formula, symmetry, case, method, remark, result, observed
rhombohedral InGa2AlAs4, R3m, -3% axial strain in the [0001] direction, GGA-PBE, doubtful: the gap is so narrow that the bands may be inverted, mh* (harmonic average over directions) 0.295 mₑ, -
TiHf3O8, Cmmm, -, B3LYP, -, calculated min. direct gap 4.498 eV, -
MgCdHg2Te4, Pmm2, -1.5% uniaxial strain along [001], r²SCAN, -, V/N 35 A^3/atom, -
rhombohedral CaPtZnGa, R3m, -, GGA-PBE, -, calculated Eg 0.0 eV, -
hexagonal Y2SeTe2, P-6m2, -, GGA-PBE, -, formation energy from the elements -1.4 eV per atom, -
Ge5SiN8, I-4, -, PET-MAD-S 1.6 (machine-learned potential), -, V/N 11 A^3/atom, -
ilmenite-type LiAsO3, R-3, -, r²SCAN+D4, -, mh* (harmonic average over directions) 2.843 mₑ, -
trigonal HfSeS, P-3m1, -, PET-MAD-S 1.6+D3(BJ) (machine-learned potential), -, frequency of the lowest Γ-point optical mode (negative values denote imaginary frequencies) 15.51 cm-1, -
wurtzite MgTe, -, +2.4% isotropic strain within the (0001) plane, PBE0@PBE, -, calculated Eg 3.7 eV, "unstrained MgTe (β, wurtzite, P63mc): band gap = 3.49 eV (direct)"
tetragonal MgCdS2, P4/mmm, -, LDA, -, V/N 18 A^3/atom, -
hcp Tl, -, -, GGA-PBEsol, -, Debye temperature from elastic constants 81.39 K, Debye temperature = 78.5 K (low-temperature value)
trigonal Mg3HgZn2O6, P3m1, -, r²SCAN, -, conduction-band effective mass 0.32 mₑ, -